First-principles data

Formula; Symmetry; Case; Theory; Remark; CBM effective mass [m_0]; lab value
AlAs (aluminum arsenide); -; +1% isotropic strain within the (001) plane; DFT-PBE; doubtful: the result may have an error that comes from the set-up or the analysis; 0.35; unstrained AlAs (zinc blende, F-43m): electron mass = 0.71 m_e (density-of-states)
trigonal C2SiTi; P3m1; -; DFT-r2SCAN; doubtful; 0.95; -
27R-CSi; -; +2% axial strain along [1-100] at fixed cross-section; DFT-PBEsol; -; 0.39; unstrained CSi (phase not stated): electron mass = 0.6 m_e
monoclinic MgZn2O3 (magnesium zinc oxide); Cm; +2% axial strain along [010] at fixed cross-section; DFT-PBE; -; 0.22; -
tetragonal CdZnTe2 (cadmium zinc telluride); P-4m2; -2.4% isotropic strain within the (110) plane; DFT-PBEsol; -; 0.07; -
monoclinic Al4SnO8 (aluminum tin oxide); C2/m; -1.5% isotropic strain within the (001) plane; DFT-PBEsol; -; 0.42; -
Pb2SnTiO6; R3m; +1.6% uniaxial strain along [0001]; DFT (LDA); -; 1.01; -
monoclinic Ge3N8Si3; C2; -2.4% [001] uniaxial strain; GLLB-SC; -; 0.38; -
monoclinic HfZrTi2O8 (hafnium zirconium titanium oxide); C2/m; -; vdW-DF2; -; 1.21; -
tetragonal GeS4Si; I-4; +1% isotropic strain within the (001) plane; DFT-PBEsol; -; 0.84; -
HfSi5N8; Pm; -; GFN1-xTB (tight binding); doubtful; 6.02; -
cubic BN; F-43m; -; DFT (LDA); -; 0.38; -